Calculated properties

Formula	Space group	Method	E_form [eV atom⁻¹]
PuCm6O12	R-3	r²SCAN	-3.42
In4 Mg3 Sn1	C2/m	r²SCAN	-0.08